Q: What does ωB97M-V/C-PCM//B3LYP-D4 give for the aqueous cleavage of the Si-P bond of SiH2(OH)-PH2 (a cluster model of phosphorus-doped silicon) by F⁻ (3 additional explicit H₂O, etchant at 1 mol L⁻¹, associative reaction path) (remark: this method missed its lab check; the change with temperature is unreliable)?
A: The log10 of the Eyring rate per bond in s⁻¹ (80 °C, 1 mol/L of etchant) is 5.9.